Calculated properties

Compound, Space group, Case, Functional, Remark, Result
AlCrFe2, #123, "neutral missing aluminum atom, 32 atoms per supercell", BEEF-vdW, -, mean density of states in a window of roughly ±0.4 eV centred on EF 1.094 states/eV per atom; DOS spin polarization near EF 27.90 %; total spin moment ms of the cell 5.232 Bohr magnetons; largest atomic spin magnetic moment 1.014 Bohr magnetons
Zr2Ta3C5, R-3m, "O substituting for C (site 3 of 3), 20% O", HSE, -, mean density of states in a window of roughly ±0.4 eV centred on EF 0.320 states/eV per atom
AsMnRu2, #123, -, GGA-PBEsol, -, mean density of states in a window of roughly ±0.4 eV centred on EF 0.615 states/eV per atom; DOS spin polarization near EF 48.24 %; largest atomic spin magnetic moment 3.265 Bohr magnetons
NbW2Mo, Fm-3m, "Ta substituting for Nb, 6.25% Ta", HSE, -, mean density of states in a window of roughly ±0.4 eV centred on EF 0.401 states/eV per atom
WMo2VTe8, P1, -, r2SCAN+rVV10, -, mean density of states in a window of roughly ±0.4 eV centred on EF 0.343 states/eV per atom; DOS spin polarization near EF -11.76 %; largest atomic spin magnetic moment 1.245 Bohr magnetons
FeIr2NiTa2Zn2, #115, "neutral missing nickel atom, 32 atoms per supercell", r²SCAN, -, mean density of states in a window of roughly ±0.4 eV centred on EF 0.515 states/eV per atom
Mg2TaAlB8, P6/mmm, "neutral Al vacancy, 48-atom cell", v2-sregTM, -, mean density of states in a window of roughly ±0.4 eV centred on EF 0.199 states/eV per atom
CNP2Ti4, #164, "arsenic-on-phosphorus substitution, 1 out of 8", r2SCAN+SOC, -, mean density of states in a window of roughly ±0.4 eV centred on EF 0.415 states/eV per atom
Zr10Ga3Bi3, P-62m, -, LAK, -, mean density of states in a window of roughly ±0.4 eV centred on EF 0.559 states/eV per atom
La4PSb5Y2, #2, -, TM, -, mean density of states in a window of roughly ±0.4 eV centred on EF 0.189 states/eV per atom
C5Mo2Si2Ti, #156, -, r2SCAN+D3(BJ)-ATM, -, mean density of states in a window of roughly ±0.4 eV centred on EF 0.476 states/eV per atom
Mo2CoNi, P4/mmm, "neutral Mo vacancy, 32-atom cell", GAM, -, mean density of states in a window of roughly ±0.4 eV centred on EF 0.980 states/eV per atom; DOS spin polarization near EF -3.21 %; total spin moment ms of the cell 6.6 Bohr magnetons; largest atomic spin magnetic moment 1.102 Bohr magnetons
CuPt3, #65, "neutral copper-on-platinum antisite defect (next to 2 Cu and 10 Pt), 32 atoms per supercell", GGA-PBEsol, -, mean density of states in a window of roughly ±0.4 eV centred on EF 0.950 states/eV per atom
Co4Ge2Si2Zr3, #71, -, r²SCAN, -, mean density of states in a window of roughly ±0.4 eV centred on EF 0.634 states/eV per atom
Cu5Rh4, #139, "neutral nitrogen at an interstitial site, 27 atoms per supercell", r²SCAN, -, mean density of states in a window of roughly ±0.4 eV centred on EF 0.930 states/eV per atom
Ni3PdPt, #6, -, r²SCAN, -, mean density of states in a window of roughly ±0.4 eV centred on EF 0.894 states/eV per atom; DOS spin polarization near EF -62.13 %; largest atomic spin magnetic moment 1.002 Bohr magnetons; energy relative to the composition-weighted average of Pt2Ni3 and Pd2Ni3 in their Pm forms 6.098 meV/atom
AlB6Cr4, #65, "germanium-on-aluminum substitution, 1 out of 4", HSE, -, mean density of states in a window of roughly ±0.4 eV centred on EF 0.248 states/eV per atom
Mn2IrRhCo2Al2, P-4m2, "Ru substituting for Ir, 1 in 4", GGA-PBEsol, -, mean density of states in a window of roughly ±0.4 eV centred on EF 0.650 states/eV per atom; DOS spin polarization near EF 75.78 %; total spin moment ms of the cell 31.2 Bohr magnetons; largest atomic spin magnetic moment 2.917 Bohr magnetons
IrLi5O4, #12, "neutral hydrogen at an interstitial site, 30 atoms per supercell", GGA-PBEsol, -, mean density of states in a window of roughly ±0.4 eV centred on EF 0.299 states/eV per atom; DOS spin polarization near EF -65.52 %; total spin moment ms of the cell 5 Bohr magnetons; largest atomic spin magnetic moment 1.285 Bohr magnetons
CMn6N2, #162, "chlorine-on-nitrogen substitution, 1 out of 6", HSE, -, mean density of states in a window of roughly ±0.4 eV centred on EF 0.358 states/eV per atom; DOS spin polarization near EF -29.48 %; total spin moment ms of the cell 60.54 Bohr magnetons; largest atomic spin magnetic moment 3.355 Bohr magnetons
GdIr2, #227, "hafnium-on-gadolinium substitution, 1 out of 8", r2SCAN+SOC, -, mean density of states in a window of roughly ±0.4 eV centred on EF 0.710 states/eV per atom; total spin moment ms of the cell 49.08 Bohr magnetons; largest atomic spin magnetic moment 6.807 Bohr magnetons; largest absolute orbital contribution to an atom's magnetic moment 0.043 Bohr magnetons
S3Zr2, #163, "neutral zirconium interstitial, 40 atoms per supercell", LDA, -, mean density of states in a window of roughly ±0.4 eV centred on EF 0.549 states/eV per atom
Ag4BiSn, #216, -, GGA-PBEsol, -, mean density of states in a window of roughly ±0.4 eV centred on EF 0.319 states/eV per atom
Al3MgRu2, #123, -, HISS, doubtful, mean density of states in a window of roughly ±0.4 eV centred on EF 0.156 states/eV per atom
AlLaPd4, #65, "neutral missing lanthanum atom, 36 atoms per supercell", BLYP, -, mean density of states in a window of roughly ±0.4 eV centred on EF 0.352 states/eV per atom
Pt2SrZr2, #139, "neutral zirconium interstitial, 25 atoms per supercell", GGA-PBEsol, "doubtful: the average over energy may be far from the value at the Fermi level itself, and can even change the other way", mean density of states in a window of roughly ±0.4 eV centred on EF 0.648 states/eV per atom
GaMg3Ni2, #227, -, optB88-vdW, -, mean density of states in a window of roughly ±0.4 eV centred on EF 0.452 states/eV per atom
B20Na3, #10, "carbon-on-boron substitution (site 2 of 6), 1 out of 40", r2SCAN+rVV10, -, mean density of states in a window of roughly ±0.4 eV centred on EF 0.043 states/eV per atom
Au5Ca4Si3, #8, -, r2SCAN+SOC, -, mean density of states in a window of roughly ±0.4 eV centred on EF 0.316 states/eV per atom
cubic Laves phase Cr2Nb, -, "scandium-on-niobium substitution, 1 out of 8", vdW-DF-cx, -, mean density of states in a window of roughly ±0.4 eV centred on EF 1.002 states/eV per atom
InSb-IV, #63, "yttrium-on-indium substitution (site 1 of 2), 1 out of 12", GGA-PBEsol, -, mean density of states in a window of roughly ±0.4 eV centred on EF 0.394 states/eV per atom
InScZr4, #12, -, HSE, -, mean density of states in a window of roughly ±0.4 eV centred on EF 0.701 states/eV per atom